| compound | space group | theory | volume-normalised absorption cross-section of a small spherical particle in water over 400–700 nm [μm²/μm³] | volume-normalised absorption cross-section of a small spherical particle in water over 700–1350 nm [μm²/μm³] |
|---|---|---|---|---|
| Sr2ZrPt7Ge3 | I-4m2 | DFT-r2SCAN | 15 | 4.3 |
| Sr2Pd4Ga3Sb | P-4m2 | DFT-r2SCAN | 33 | 4.0 |